Computed values

formula  space group  system  functional  N↑ − N↓ in the atom's Voronoi cell [electrons]
diamond cubic Si  Fd-3m  In on Si's site next to interstitial Fe, charge 0, spin 3/2, about C2v symmetry, nucleus: In with 4 Si at 2.51 to 2.62 Å and 1 Fe at 2.74 Å, part of the defect, 2.74 Å from the atom with the most spin  DD-PBE0 on HSE06 geometries  0.070